Calculations on BSH (space group P21/m) with HSE06+D3 yield a mean first-shell distance at the H site of 1.189 Å.

Calculations on PNO2H6 (space group C2/m) with rVV10 yield a mean first-shell distance at the H site of 1.510 Å.